DFT results

According to r2SCAN, HfTa2C3 (P2/m) has a density of states N(E) averaged over approximately EF ± 0.4 eV of 0.266 states/eV per atom.
At the vdW-DF-cx level, a sheet of Ga4TeS3 shows a calculated energy gap of 1.47 eV.
At the PBEsol level, Al2GaP2As(010) surface (Imm2) (17.6 Å thick film) shows an ionisation energy of 5.31 eV.
At the PBE+D3(BJ) level, Nb_{Ti} in Hf2TiSe6 (P-3m1) (1 of 4 replaced) shows a density of states N(E) averaged over approximately EF ± 0.4 eV of 0.243 states/eV per atom.
According to EAM (force field), Ni3Cu3Al2(11-20) surface (R-3m) (4.1 Å thick film) has a surface energy of 1.42 J/m2.
At the PBEsol level, V_{Se}^× (site 2 of 3) in Mg3Zn3Se5O (R3) (24-atom supercell, elemental reference states) shows a formation energy of 3.11 eV.
Experiment gives La2O3 (P-3m1) an electron affinity of 1.9 eV. According to WC, hexagonal La2O3(0001) surface (12.1 Å thick film) has an EA of 1.42 eV.
At the PBEsol level, rock-salt BaTe(110) surface (Fm-3m) (9.8 Å thick film) shows a surface energy of 0.54 J/m2.
According to HSE06@PBE, a (100) slab of cotunnite (PbCl2) (11.3 Å thick film) has an ionisation energy of 6.51 eV.
According to PBEsol, a 2D sheet of ordered Hf0.25Zr0.75SeTe (remark: doubtful: it includes the strain energy of another functional's geometry) has an alloy formation energy referenced to the corresponding HfSeTe and ZrSeTe sheets of -0.371 meV atom⁻¹.
According to PBEsol+D3(BJ), ordered Zn0.375Hg0.125Cd0.5Te (C2) has a conduction-band effective mass of 0.06 mₑ.
According to PBEsol, N_{O} (next to 1 W) in WO3 (P-421m) (4.17% N doping) has a cell spin magnetic moment of 1 μ_B and a largest local magnetic moment (spin contribution) of 0.439 μ_B.